Q: What does DFT-r2SCAN give for Ta5Ga3 (I4/mcm)?
A: The square root of the per-axis mean-square displacement (MSD) of Ta at 298 K is 0.062 angstrom and the square root of the per-axis mean-square displacement (MSD) of Ga at 298 K is 0.068 angstrom.

Task: estimate the DFT-r2SCAN result for NiSb2 (Pnnm).
Answer: square root of the per-axis mean-square displacement (MSD) of Ni at 298 K 0.076 angstrom and square root of the per-axis mean-square displacement (MSD) of Sb at 298 K 0.081 angstrom

Task: estimate the DFT-r2SCAN result for Li2MoO3(TeO3) (P21/c, monoclinic).
Answer: square root of the per-axis mean-square displacement (MSD) of Li at 298 K 0.127 angstrom, square root of the per-axis mean-square displacement (MSD) of Mo at 298 K 0.081 angstrom, square root of the per-axis mean-square displacement (MSD) of Te at 298 K 0.082 angstrom and square root of the per-axis mean-square displacement (MSD) of O at 298 K 0.106 angstrom

Q: What does DFT-r2SCAN give for Ba2ScHO3 (I4mm, tetragonal)?
A: The square root of the per-axis mean-square displacement (MSD) of Ba at 298 K is 0.085 angstrom, the square root of the per-axis mean-square displacement (MSD) of Sc at 298 K is 0.072 angstrom, the square root of the per-axis mean-square displacement (MSD) of O at 298 K is 0.100 angstrom and the square root of the per-axis mean-square displacement (MSD) of H at 298 K is 0.171 angstrom.

Q: What does DFT-r2SCAN give for BaC4O4 (I4/mcm, tetragonal)?
A: The square root of the per-axis mean-square displacement (MSD) of Ba at 298 K is 0.107 angstrom, the square root of the per-axis mean-square displacement (MSD) of C at 298 K is 0.109 angstrom and the square root of the per-axis mean-square displacement (MSD) of O at 298 K is 0.131 angstrom.

Q: What does r2SCAN+U give for Ti2VO4 (Fdd2)?
A: The square root of the per-axis mean-square displacement (MSD) of Ti at 298 K is 0.063 angstrom, the square root of the per-axis mean-square displacement (MSD) of V at 298 K is 0.062 angstrom and the square root of the per-axis mean-square displacement (MSD) of O at 298 K is 0.071 angstrom.

Q: What does r2SCAN+U give for BaInCrF6 (P3m1, trigonal)?
A: The square root of the per-axis mean-square displacement (MSD) of Ba at 298 K is 0.115 angstrom, the square root of the per-axis mean-square displacement (MSD) of In at 298 K is 0.145 angstrom, the square root of the per-axis mean-square displacement (MSD) of Cr at 298 K is 0.094 angstrom and the square root of the per-axis mean-square displacement (MSD) of F at 298 K is 0.136 angstrom.

Task: estimate the DFT-r2SCAN result for MgCu2-type ZrW2.
Answer: square root of the per-axis mean-square displacement (MSD) of Zr at 298 K 0.060 angstrom and square root of the per-axis mean-square displacement (MSD) of W at 298 K 0.052 angstrom